Calculated properties

formula, space group, case, theory, remark, mean phonon-defect scattering rate (2 THz) [ns⁻¹], mean phonon-defect scattering rate (3 THz) [ns⁻¹], mean phonon-defect scattering rate (4 THz) [ns⁻¹], mean phonon-defect scattering rate (6 THz) [ns⁻¹], mean phonon-defect scattering rate (8 THz) [ns⁻¹], mean phonon-defect scattering rate (12 THz) [ns⁻¹]
3C-SiC, F-43m, "Be on C's site, neutral, 2 unpaired electrons, 1e20 defects/cm³", r²SCAN + T-matrix and Boltzmann transport, this method missed its lab check; leaves out scattering by the defect's spin or reorientation, 1.6, 13, 100, 240, 200, 120